{"formula": "SrCaSn2O6", "sg": "Imm2", "xc": "PBEsol", "mean electron mass [m_e]": 0.36}
{"formula": "WCoCu", "sg": "Imm2", "case": "on the lattice of WCoPt", "xc": "optB88-vdW", "density of states within about 0.2 eV of the Fermi level [states/eV per atom]": 0.796, "mean Fermi velocity [10⁵ m/s]": 2.995}
{"formula": "MgTa3B8", "sg": "P6/mmm", "xc": "r²SCAN-L", "density of states within about 0.4 eV of the Fermi level [states/eV per atom]": 0.248}
{"formula": "Al5Ru3", "sg": "Amm2", "xc": "r²SCAN+SOC", "density of states within about 0.2 eV of the Fermi level [states/eV per atom]": 0.674}
{"formula": "Tl2PBi", "sg": "I-42d", "xc": "PBEsol", "remark": "doubtful; metallic, and in good metals electrons carry most of the heat; the lattice part leaves out scattering by electrons, so may be too high", "mean lattice thermal conductivity at 300 K [W/(m K)]": 0.738, "lattice thermal conductivity across the c axis at 300 K [W/(m K)]": 0.822, "mean lattice thermal conductivity at 300 K with a single isotope of each element [W/(m K)]": 0.739}
{"formula": "CaAgAsO4", "sg": "I-4", "xc": "r2SCAN", "energy of formation [eV/atom]": -1.73}
{"formula": "GaMnPt2", "sg": "P4/mmm", "xc": "PBEsol", "remark": "not the ground state", "volume [Å³/atom]": 14.4}
{"formula": "TaNbGe", "sg": "Fmmm", "xc": "PBEsol", "volume [Å³/atom]": 16.6}
{"formula": "Mg4S3Te", "sg": "Cm", "xc": "PBEsol", "remark": "doubtful", "hole mass (harmonic mean over directions) [m_e]": 0.610}
{"formula": "ZrAg2In", "sg": "P4mm", "xc": "SCAN", "energy of formation [eV/atom]": -0.16}
{"formula": "Br6CdCs2Mg", "sg": "Fm-3m", "xc": "r2SCAN", "volume [Å³/atom]": 32.6}
{"formula": "GeSi", "sg": "Cm", "case": "at 3 GPa", "xc": "HSE06", "calculated band gap [eV]": 0.96, "experimental value": "Si0.5Ge0.5 (alloy, amorphous): optical gap 1.43 eV (film, hydrogenated a-Si,Ge:H, about 50 at.% Ge, magnetron sputtered, Tauc plot)"}